Rh₃Cu₅ (R3̄m, no. 166), neutral copper-site vacancy (site 3 of 3), Rh-rich case, periodic cell with 32 atoms | optPBE-vdW (remark: doubtful: it includes the strain energy of another functional's geometry) | formation energy: 1.0 eV
Mg₄SnSiO₈ (C2/m, no. 12), neutral oxygen-site vacancy (next to 3 Mg and 1 Si), 28-atom host supercell, chemical potentials taken from the elemental phases | HSE06 | formation energy: 6.5 eV
In₂Ga₂Al₃Sb₇ (P1, no. 1), neutral antisite antimony on the aluminum sublattice (site 2 of 3), 28-atom host supercell, chemical potentials taken from the elemental phases | MACE-MPA-0 (machine-learned potential) | formation energy: 1.1 eV
V₂RhPt (Cmmm, no. 65), neutral antisite vanadium on the platinum sublattice, 32-atom host supercell, chemical potentials taken from the elemental phases | r²SCAN+SOC | formation energy: 1.6 eV
Mg₄La₂IrCu (Amm2, no. 38), neutral iridium interstitial, 24-atom host supercell, chemical potentials taken from the elemental phases | r2SCAN | formation energy: -0.4 eV
Sr₂FeO₃F (I4mm, no. 107), neutral fluorine-site vacancy, 28-atom host supercell, chemical potentials taken from the elemental phases | HSE06 | formation energy: 6.0 eV
cubic Laves phase PuRu₂, neutral antisite ruthenium on the plutonium sublattice, Ru-rich case, periodic cell with 24 atoms | BEEF-vdW (remark: doubtful: it includes the strain energy of another functional's geometry) | formation energy: 6.7 eV
MgB (R3̄m, no. 166), neutral boron-site vacancy, B-rich case, periodic cell with 52 atoms | PBEsol | formation energy: 2.2 eV
HfZr2N3 (P-6m2), neutral Hf vacancy, 48-atom cell, from the pure elements | PET-OMAD-S (machine-learned potential) | formation energy: 5.0 eV
Hf₂ZrS₄Se₂ (P3̄m1, no. 164), neutral zirconium interstitial, 36-atom host supercell, chemical potentials taken from the elemental phases | OFR2 (remark: doubtful: it includes the strain energy of another functional's geometry) | formation energy: -1.8 eV
Ga2Al2PAs3 (Cm), neutral Al vacancy (next to 2 As and 2 P), 32-atom cell, from the pure elements | r²SCAN+D3(BJ)-ATM (remark: doubtful: a missing or small moment may come from starting with too little spin, or none) | formation energy: 4.8 eV
Mg2ZnO3 (P-3m1), neutral O vacancy (next to 6 Mg), 24-atom cell, from the pure elements | PBEsol | formation energy: 6.8 eV
Mo₃Pt₂Cu₃ (P4̄m2, no. 115), neutral antisite molybdenum on the copper sublattice (next to 4 Cu, 4 Mo and 4 Pt), 32-atom host supercell, chemical potentials taken from the elemental phases | PBEsol | formation energy: -0.3 eV
Y₈GaGe₃Te₄ (R3̄m, no. 166), neutral antisite gallium on the germanium sublattice, 32-atom host supercell, chemical potentials taken from the elemental phases | HSE06 (remark: doubtful: it includes the strain energy of another functional's geometry) | formation energy: 1.4 eV
K₂CuP (Cmcm, no. 63), neutral antisite phosphorus on the copper sublattice, 32-atom host supercell, chemical potentials taken from the elemental phases | rev-vdW-DF2 (remark: doubtful: it includes the strain energy of another functional's geometry) | formation energy: 0.6 eV
Ru₃IrCu₂Al₆ (P4mm, no. 99), neutral ruthenium-site vacancy (site 1 of 3), 48-atom host supercell, chemical potentials taken from the elemental phases | PBEsol | formation energy: 1.4 eV
HfTi3O8 (Cm), neutral Ti vacancy (site 2 of 3), 36-atom cell, from the pure elements | r2SCAN | formation energy: 16.5 eV
Tl₂Au₄S₃ (Pmmn, no. 59), neutral sulfur interstitial, 36-atom host supercell, chemical potentials taken from the elemental phases | HSE06 | formation energy: 0.8 eV
HfCrPt₆ (P4/mmm, no. 123), neutral antisite chromium on the platinum sublattice (next to 4 Hf and 8 Pt), 32-atom host supercell, chemical potentials taken from the elemental phases | PBEsol | formation energy: 1.4 eV
Hf₆CuZn₅ (C2/m, no. 12), neutral hafnium-site vacancy (next to 1 Cu and 7 Zn), 24-atom host supercell, chemical potentials taken from the elemental phases | SevenNet-0 (machine-learned potential) | formation energy: 1.6 eV
CaCo6Sb4 (P-6m2), neutral Co vacancy (11-fold site), 33-atom cell, from the pure elements | PBEsol | formation energy: 0.3 eV
Hf₃Ta₂Ge₃ (P6₃/mcm, no. 193), neutral neon interstitial, 32-atom host supercell, chemical potentials taken from the elemental phases | vdW-DF3-opt2 (remark: doubtful: it includes the strain energy of another functional's geometry) | formation energy: 3.8 eV
KAgRuF₆ (P312, no. 149), neutral silver interstitial, 27-atom host supercell, chemical potentials taken from the elemental phases | HSE06 (remark: doubtful: it includes the strain energy of another functional's geometry) | formation energy: 1.2 eV
HfIrGe (Pnma, no. 62), neutral hafnium-site vacancy, 24-atom host supercell, chemical potentials taken from the elemental phases | r2SCAN | formation energy: 2.8 eV